YIn2Al2N5 (Cm) by PBE -> mean distance from the In site to its 6 nearest neighbours 2.572 Å
InSb₃Se₂Te₄ (Pm) by PBE+D3(BJ) -> mean distance from the In site to its 6 nearest neighbours 2.921 Å
Ge₂InSbTe₅ (Cm) by r2SCAN -> mean distance from the In site to its 6 nearest neighbours 3.057 Å
InSc3AlN5 (Cm) by r2SCAN -> mean distance from the In site to its 6 nearest neighbours 2.294 Å
Sc4InN5 (C2/m) by PBE -> mean distance from the In site to its 6 nearest neighbours 2.338 Å
In4HfZrSi2O14 (Cm) by LDA -> mean distance from the In site to its 6 nearest neighbours 2.183 Å
InSc₅GaN₇ (Cm) by PBEsol -> mean distance from the In site to its 6 nearest neighbours 2.294 Å
YInSi₂O₇ (C2) by PBE -> mean distance from the In site to its 6 nearest neighbours 2.205 Å
YIn₅N₆ (P2/m) by PBEsol -> mean distance from the In site to its 6 nearest neighbours 2.334 Å
InNbO4 (P21/c) by PBE -> mean distance from the In site to its 6 nearest neighbours 2.262 Å
YInTaNbO₈ (P2) by r2SCAN -> mean distance from the In site to its 6 nearest neighbours 2.194 Å
ordered In₀.₇₅Al₀.₂₅N (C2/m) by PBE -> mean distance from the In site to its 6 nearest neighbours 2.330 Å
In (R-3m) by PBEsol (remark: doubtful) -> mean distance from the In site to its 6 nearest neighbours 3.260 Å
ordered KIn₀.₅Ga₀.₅Cl₃ (Fm3̄m), at the lattice parameters of K₂AuGaCl₆ by PBEsol (remark: doubtful) -> mean distance from the In site to its 6 nearest neighbours 2.658 Å
K₄LiInF₈ (C2/m) by PBE -> mean distance from the In site to its 6 nearest neighbours 2.088 Å